Computed values

Calculations on Bi5As11O23 in No. 1 with r²SCAN+rVV10 yield a crystallographic density Dx of 6.13 g/cm3 and an E_coh of 4.18 eV per atom. Calculations on Co5MnPa2B2 in No. 127 with r²SCAN yield a crystallographic density Dx of 10.83 g/cm3, an energy relative to competing phases of 99 meV atom⁻¹, an E_coh of 5.47 eV per atom and a total DOS at the Fermi energy of 0.64 per eV per atom. Calculations on MnCo2Ir7 in Pm with r²SCAN yield a crystallographic density Dx of 18.55 g/cm3, an energy relative to competing phases of 50 meV atom⁻¹, an E_coh of 6.32 eV per atom and a total DOS at the Fermi energy of 0.85 per eV per atom. Calculations on infinite-layer CuBaO2 with r²SCAN+U yield a crystallographic density Dx of 6.39 g/cm3. With r²SCAN+rVV10, we obtain for LaGaSi in I41md a crystallographic density Dx of 5.90 g/cm3, an energy relative to competing phases of -16 meV atom⁻¹, an E_coh of 4.85 eV per atom and a total DOS at the Fermi energy of 0.25 per eV per atom. With r²SCAN, we obtain for Zn2(C2H8N2)(HPO3)2 in P21/c a crystallographic density Dx of 2.37 g/cm3, an energy relative to competing phases of 73 meV atom⁻¹ and an E_coh of 4.12 eV per atom. Calculations on PtLi2S2 in No. 36 with rev-vdW-DF2 yield a crystallographic density Dx of 5.58 g/cm3 and an energy relative to competing phases of 78 meV atom⁻¹. Calculations on Ga2Ta7 in No. 139 with r²SCAN yield a crystallographic density Dx of 14.76 g/cm3, an energy relative to competing phases of 191 meV atom⁻¹, an E_coh of 6.84 eV per atom and a total DOS at the Fermi energy of 0.95 per eV per atom. Calculations on Ni6WHf in No. 194 with r²SCAN yield a crystallographic density Dx of 12.27 g/cm3, an E_coh of 5.47 eV per atom and a total DOS at the Fermi energy of 0.857 per eV per atom. Calculations on K3Sr5Ge4Ta4O24 in No. 187 with r²SCAN yield a crystallographic density Dx of 6.57 g/cm3, an energy relative to competing phases of 71 meV atom⁻¹, an E_coh of 5.89 eV per atom and a total DOS at the Fermi energy of 0.17 per eV per atom. With r²SCAN, we obtain for Ga8In9Cu18GdO36 in No. 164 a crystallographic density Dx of 6.38 g/cm3, an energy relative to competing phases of 71 meV atom⁻¹ and an E_coh of 4.48 eV per atom. Calculations on ordered CuGa0.75Al0.25Te2 in No. 81 with r²SCAN+rVV10 yield a crystallographic density Dx of 5.81 g/cm3, an energy relative to competing phases of 0 meV atom⁻¹ and an E_coh of 3.41 eV per atom. Calculations on ordered Sn0.5Si0.5 in No. 216 with r²SCAN yield a crystallographic density Dx of 4.48 g/cm3 and an E_coh of 3.81 eV per atom. Calculations on Ti3InN2 in No. 194 with r²SCAN yield a crystallographic density Dx of 6.25 g/cm3, an energy relative to competing phases of 19 meV atom⁻¹, an E_coh of 5.78 eV per atom and a total DOS at the Fermi energy of 0.54 per eV per atom. With r²SCAN, we obtain for Zn2Co7 in No. 12 a crystallographic density Dx of 8.87 g/cm3, an energy relative to competing phases of 65 meV atom⁻¹, an E_coh of 3.96 eV per atom and a total DOS at the Fermi energy of 0.67 per eV per atom. Calculations on Ti2GeSe in No. 51 with r²SCAN+rVV10 yield a crystallographic density Dx of 5.80 g/cm3, an energy relative to competing phases of 125 meV atom⁻¹, an E_coh of 5.05 eV per atom and a total DOS at the Fermi energy of 0.55 per eV per atom. Calculations on NbTaTi2HfC4N in No. 44 with r²SCAN yield a crystallographic density Dx of 9.26 g/cm3, an energy relative to competing phases of 16 meV atom⁻¹, an E_coh of 7.63 eV per atom and a total DOS at the Fermi energy of 0.29 per eV per atom. Calculations on Sc2SiSe in No. 63 with r²SCAN yield a crystallographic density Dx of 4.27 g/cm3, an E_coh of 5.18 eV per atom and a total DOS at the Fermi energy of 0.446 per eV per atom. Calculations on Sn4ZnPt9Sc5 in No. 82 with r²SCAN yield a crystallographic density Dx of 12.25 g/cm3, an energy relative to competing phases of 86 meV atom⁻¹, an E_coh of 5.49 eV per atom and a total DOS at the Fermi energy of 0.43 per eV per atom. With r²SCAN+U, we obtain for bixbyite Sc2O3 (non-spin-polarized) a crystallographic density Dx of 3.85 g/cm3. Measurements on Sc2O3 (D5_3, Ia-3) find a density of 3.89 g/cm³. With r²SCAN, we obtain for AlTa2Ti2C3 in No. 186 a crystallographic density Dx of 8.75 g/cm3, an energy relative to competing phases of 10 meV atom⁻¹, an E_coh of 7.29 eV per atom and a total DOS at the Fermi energy of 0.44 per eV per atom. With r²SCAN, we obtain for NaTi3Ru2IrAlBi in I-4m2 a crystallographic density Dx of 8.15 g/cm3, an energy relative to competing phases of 59 meV atom⁻¹, an E_coh of 5.27 eV per atom and a total DOS at the Fermi energy of 0.42 per eV per atom. With r²SCAN, we obtain for Co2CaGe2 in No. 139 a crystallographic density Dx of 6.29 g/cm3, an energy relative to competing phases of -54 meV atom⁻¹, an E_coh of 4.26 eV per atom and a total DOS at the Fermi energy of 0.35 per eV per atom. Calculations on Nb7S12F in No. 8 with r²SCAN+rVV10 yield a crystallographic density Dx of 4.26 g/cm3, an energy relative to competing phases of 27 meV atom⁻¹, an E_coh of 5.66 eV per atom and a total DOS at the Fermi energy of 0.32 per eV per atom.